Simulation summary

| formula | symmetry | functional | largest local moment [Bohr magnetons] | magnetic polarization J [T] | magnitude of the spin polarization at the Fermi level [%] | E(lowest non-FM order) − E(FM) [meV per magnetic atom] |
|---|---|---|---|---|---|---|
| Pu3Co | Cmcm | DFT (r2SCAN) | 4.96 | 0.00 | 0.00 | -18 |
| Lu2MnSn2 | P4/mbm | DFT (r2SCAN) | 4.09 | 0.00 | 0.00 | -14 |